The (Ti_Mg–N_O) defect complex in rock-salt MgO (charge +2, spin 1/2, about C2v symmetry, nucleus: Mg with 5 O at 2.03 to 2.17 Å and 1 N at 2.18 Å, 2.18 Å from the atom with the most spin, mean of 4 alike) was studied in HSE (remark: the isotropic part lacks core polarization), where its ²⁵Mg Fermi contact term a_iso equals 0.71 MHz and its ²⁵Mg axial hyperfine parameter b (A∥ = a + 2b) equals -0.87 MHz.